Computed values

formula; symmetry; case; method; remark; result; measured
hexagonal KSe; P-62m, hexagonal; substitutional Ca impurity at the K site (site 1 of 2), 1/18 substitution; r²SCAN; -; "calculated width of the largest electronic gap close to E_F 0.457 eV; calculated energy of the lowest unoccupied state relative to the highest occupied state 0.000 eV"; -
B-Nb₂O₅; -; substitutional Lu impurity at the Nb site, 1/8 substitution; DD-r2SCANH; doubtful; calculated width of the largest electronic gap close to E_F 1.779 eV; undoped Nb2O5 (amorphous): band gap 3.4 eV
Ag2CdI4; I-42m; neutral Ag vacancy, 35-atom cell, from the pure elements; PET-MAD-S 1.6+D3(BJ) (machine-learned potential); -; E_f 0.28 eV; -
tetragonal Cs₂Ga₃ (101); I4/mmm, tetragonal; film thickness 5.8 Å; WC; doubtful: it includes the strain energy of another functional's geometry; surface energy γ 0.15 J/m²; -